Computed values

Crystal	Space group	System	Method	Remark	Formation energy [eV]
In3Al2NP4	Cm	neutral In interstitial, 30-atom cell, from the pure elements	r²SCAN	-	3.5
MgTi$_{2}$Rh$_{3}$	P4/mmm	neutral missing Ti atom, 24-atom supercell, referenced to the pure elements	r²SCAN+rVV10	doubtful: it includes the strain energy of another functional's geometry	2.5
W4Ni9	R-3m	neutral W vacancy (16-fold site), 52-atom cell, Ni-rich	HSE	doubtful: it includes the strain energy of another functional's geometry	3.9
CdGeTeO$_{6}$	P312	neutral Cd self-interstitial, 27-atom supercell, referenced to the pure elements	MACE-MPA-0 (machine-learned potential)	-	2.1
ordered Ga$_{0.5}$Al$_{0.5}$P	P3m1	neutral missing P atom (next to 3 Al and 1 Ga), 36-atom supercell, referenced to the pure elements	GGA-PBEsol	-	3.9
Y$_{3}$TaPd$_{12}$	P4/mmm	neutral missing Pd atom (site 3 of 5), 32-atom supercell, referenced to the pure elements	GGA-PBEsol	-	1.9
LaIrPdGa$_{2}$	P4/nmm	neutral missing Pd atom, 30-atom supercell, referenced to the pure elements	r²SCAN	-	1.6
MgZn3Sn2O8	C2/m	neutral O vacancy (next to 1 Mg, 2 Sn and 1 Zn), 28-atom cell, from the pure elements	mBEEF	doubtful: it includes the strain energy of another functional's geometry	4.8